DFT results

[HSE] Pd2In intermetallic (No. 12), neutral palladium-site vacancy (VPd) (next to 5 In and 7 Pd), 36-atom cell: electronic density of states near the Fermi level (within about 0.4 eV) = 0.257 states/eV per atom
[rev-vdW-DF2] Ti3Ir2Zn3 (P-62m), neutral Zn interstitial, 24-atom cell, from the pure elements (remark: doubtful: it includes the strain energy of another functional's geometry): ΔEf = -0.16 eV